Task: estimate the r²SCAN result for CaY3Se4 [I4/mmm].
Answer: visible light transmittance of a 10 nm film 86 %, width of the photon-energy range with hyperbolic dispersion 0.05 eV and average imaginary part of the interband relative permittivity (800–2500 nm) 15

Task: estimate the r²SCAN+rVV10 result for IrSr₆Zn [C2/m, monoclinic].
Answer: visible light transmittance of a 10 nm film 50 %, width of the photon-energy range with hyperbolic dispersion 0.00 eV and average imaginary part of the interband relative permittivity (800–2500 nm) 29

Q: What does r²SCAN give for CoP2 [Pnnm]?
A: The visible light transmittance of a 10 nm film is 30 %, the width of the photon-energy range with hyperbolic dispersion is 0.38 eV and the average imaginary part of the interband relative permittivity (800–2500 nm) is 1.4.

Q: What does r²SCAN+rVV10 give for AgK₃Se₄ [Immm, orthorhombic]?
A: The visible light transmittance of a 10 nm film is 92 %, the width of the photon-energy range with hyperbolic dispersion is 0.76 eV and the average imaginary part of the interband relative permittivity (800–2500 nm) is 1.2.

Q: What does r²SCAN+rVV10 give for Cu₂GeInTe₄ [I4̄2m, tetragonal]?
A: The visible light transmittance of a 10 nm film is 46 %, the width of the photon-energy range with hyperbolic dispersion is 0.17 eV and the average imaginary part of the interband relative permittivity (800–2500 nm) is 7.0.

Task: estimate the r²SCAN result for Sc2HfGaC [P4/mmm].
Answer: visible light transmittance of a 10 nm film 19 %, width of the photon-energy range with hyperbolic dispersion 0.01 eV and average imaginary part of the interband relative permittivity (800–2500 nm) 3.2

Q: What does r²SCAN+rVV10 give for ScSeTe [Cmcm, orthorhombic]?
A: The visible light transmittance of a 10 nm film is 44 %, the width of the photon-energy range with hyperbolic dispersion is 0.83 eV and the average imaginary part of the interband relative permittivity (800–2500 nm) is 1.9.

Task: estimate the r²SCAN result for S₄SrY₃ [Cmmm, orthorhombic].
Answer: visible light transmittance of a 10 nm film 85 %, width of the photon-energy range with hyperbolic dispersion 0.00 eV and average imaginary part of the interband relative permittivity (800–2500 nm) 7.3